Simulation summary

[PET-MAD-S 1.6 (machine-learned potential)] ordered Mg0.5Cd0.5Se0.25Te0.75 (R3m): min. optical phonon freq. at Γ (imag. as negative) = 24.86 cm⁻¹